DFT results

Compound & Symmetry & Method & Mean atomic volume [Å³/atom] \\
\hline
BaLiAs & P-6m2, hexagonal & DFT-PBEsol & 26.2 \\